Simulation summary

crystal & space group & functional & remark & energy of mixing from BaSe and BaTe in the Fm-3m structure [meV/atom] \\
\hline
Ba$_4$TeSe$_3$ & Pm$\bar{3}$m & PBE & doubtful: it includes the strain energy of another functional's geometry & 18.41 \\